{"compound": "magnesium monoxide", "system": "defect pair of substitutional B on the Mg site and substitutional Ga on the Mg site, Cs-symmetric defect, net charge 0", "method": "RPBE at r2SCAN's lattice", "interatomic distance d_B–O from the defect B, averaged over 2 adjacent O atoms [Å]": 1.389}